Computed values

## B-niobium pentoxide (C2/c), Pt incorporated on the Nb sublattice
DFT-r2SCAN results
remark: the spin is unsure
local magnetic moment on the Pt atom in charge state 0, within its PAW sphere: 0.24 μB